According to r2SCAN+rVV10, a substrate-free ZrO2 film with a thickness of 6 cation layers, cut parallel to the (100) plane of the polar Pca21 crystal (c-axis polarization, (1×2) surface cell, unpassivated, 1 Ce on Zr sites in a 51 Å² cell, dopants in the second cation layer) (remark: not checked against measurements) has a mean change on doping in the bond vectors of cation layer 1, counted from the face near the dopants of 0.08 Å, a mean change on doping in the bond vectors of cation layer 2, counted from the face near the dopants of 0.10 Å, a mean change on doping in the bond vectors of cation layer 3, counted from the face near the dopants of 0.05 Å, a mean change on doping in the bond vectors of cation layer 4, counted from the face near the dopants of 0.02 Å, a mean change on doping in the bond vectors of cation layer 5, counted from the face near the dopants of 0.01 Å and a mean change on doping in the bond vectors of cation layer 6, counted from the face near the dopants of 0.01 Å. At the LDA level, zinc-blende-type GaN alloyed with Zn and Ge at cation fractions of 25% and 25%, respectively (stress-free, Ga24Zn12Ge12N48 SQS supercell, one configuration) (remark: the same calculation in HSE06 missed its lab check) shows a theoretical E_gap (counting any defect levels) of 0.84 eV. At the r2SCAN level, an As_Si-F_i pair in 4H-silicon carbide (4H polytype, charge 0, on the Si site with 4 C at 1.88 to 1.89 Å, atom: F with 3 Si at 1.87 to 1.90 Å and 6 C at 2.26 to 2.31 Å, part of the defect) shows a QTAIM atomic charge of F in the ground state of -0.97 e. At the harmonic transition-state theory on RPBE//rev-vdW-DF2 level, the splitting of SiBr3N(CH3)2* into N(CH3)2* and SiBr3* on the Mo5Si3(110) surface with silicon as the outermost layer (remark: only an estimate, as no saddle converged; further bonds break past the saddle) shows a log10 of the site-normalized backward rate constant in s⁻¹ at unit coverages, 300 °C of 7.0 and a log10 of the reactive sticking probability at 300 °C of -12.6. According to harmonic transition-state theory on RPBE//rev-vdW-DF2, chd(ads) → cyclo[CH2CHCHCHCHCH](ads) + H(ads) on C2H5-precovered Ru(0001) (4.9 C2H5 per nm²) (1.02 nm² cell, chd: 1,3-cyclohexadiene) (remark: the layer has a lower arrangement that the search missed; the layer rearranges into a higher form than its reference, and a lower one may exist; the search may have missed a lower arrangement of the layer; any barrier to entering the layer is left out; may be too fast, as any rise to the separated fragments isn't counted) has a common logarithm of the reaction probability per surface collision from the gas phase at 300 °C, layer blocking not included of -22.6. According to rev-vdW-DF2//r2SCAN+rVV10, the etch reaction MnCl2(s) + H2(g) → MnHCl(g) + HCl(g) of MnCl2 bulk [R-3m] (remark: only r2SCAN+rVV10 has a lab check's verdict) has an energy of the overall reaction per atom removed of 3.62 eV. At the r2SCAN ΔSCF on HSE06 geometries level, an O atom (bonded to 2 Si at 1.68 to 1.75 Å and 1 Hf at 2.20 Å; 4.4 Å from the defect's centre; 1.9 Å into the amorphous SiO2 from the SiO2/HfO2 interface nearest the channel's upper face) at an O vacancy (charge +2; 0.6 Å into the amorphous SiO2 from the SiO2/HfO2 interface nearest the channel's upper face) in a stack of HfO2/SiO2/(110) Si heterostructure (remark: atoms' shifts narrowly missed their lab check; one small model of the interface; includes a wider rearrangement of the stack; a final state kept from drawing electrons into an empty level) shows an O 1s core-level shift relative to the same atom in the defect-free structure of 2.74 eV. At the PBEsol level, an individual In atom on the (100) surface of Ag (remark: the same calculation in r2SCAN+rVV10 missed its lab check on metal adatoms) shows an energy change on adsorbing an isolated atom on the surface (negative if bound) of -2.846 eV.